## diamond (C)
GGA-PBEsol results
computed band gap Eg: 4.0 eV
measured: band gap = 5.47 eV (diamond, undoped)

## Al₄PSbAs₂ [I4̄], V_As[0] defect (site 1 of 2), 32-site supercell
HSEsol results
computed largest Eg near the Fermi energy: 0.634 eV
computed E_gap (HOMO-LUMO): 0.000 eV